## Hf18C12Te5 in P-31m
r2SCAN results
formation energy per atom: -0.91 eV atom⁻¹

## SnO2 in No. 62
r²SCAN+rVV10 results
formation energy per atom: -1.84 eV atom⁻¹
experimental value: SnO2 (tetragonal, P42/mnm): formation enthalpy -580.7 kJ/mol (298 K)

## Cd(OH)F in No. 19
r²SCAN+rVV10 results
formation energy per atom: -1.73 eV atom⁻¹

## NaNbS6 in No. 63
r2SCAN results
formation energy per atom: -0.57 eV atom⁻¹

## K2Ir8BeAl5Ge2 in No. 139
r2SCAN results
formation energy per atom: -0.72 eV atom⁻¹

## WMo2Te6 in No. 63
r²SCAN+rVV10 results
formation energy per atom: -0.23 eV atom⁻¹

## Ba14RhAg13Sb13H in No. 174
HSEsol results
formation energy per atom: -0.84 eV atom⁻¹

## MgZrS3 in R-3
r²SCAN+rVV10 results
formation energy per atom: -1.72 eV atom⁻¹

## Na6Cd4(O2)(SO4)6 in P3
r2SCAN results
formation energy per atom: -1.68 eV atom⁻¹

## HgTe in Pmma
r2SCAN results
formation energy per atom: -0.13 eV atom⁻¹
experimental value: HgTe (F-43m): formation enthalpy -7.6 kcal/mol (298 K)

## BaTb2O4 in No. 62
r2SCAN results
formation energy per atom: -3.58 eV atom⁻¹

## KNH2 in P21/m
vdW-DF3-opt2 results
formation energy per atom: -0.41 eV atom⁻¹
experimental value: formation enthalpy -28.3 kcal/mol (298 K)

## Li6PuZr2N6 in P-31m
r2SCAN results
formation energy per atom: -1.22 eV atom⁻¹

## K3Rh9In3Sn8 in No. 166
r²SCAN+rVV10 results
formation energy per atom: -0.41 eV atom⁻¹

## PdCu2Sn2 in No. 139
r²SCAN+rVV10 results
formation energy per atom: -0.01 eV atom⁻¹

## Ti3AlSnB3 in No. 187
r2SCAN results
formation energy per atom: -0.74 eV atom⁻¹